## V2FeH2 (vanadium iron hydride) [I4/mmm, no. 139]
r²SCAN results
magnetization M: 0.00 Bohr magnetons per atom

## lithium aluminum disulfide (LiAlS2) [P3m1, no. 156]
r²SCAN results
magnetization M: 0.00 Bohr magnetons per atom

## BaMo2N4 [P6322]
r²SCAN results
magnetization M: 0.00 Bohr magnetons per atom

## La-Th compound La4Th [I4/m, no. 87]
r²SCAN results
magnetization M: 0.00 Bohr magnetons per atom